Computed values

gaseous BClBr2, name: dibromochloroborane by CCSD(T)//ωB97X-D3(BJ) => vertical ionization potential 10.83 eV, adiabatic ionisation energy 10.53 eV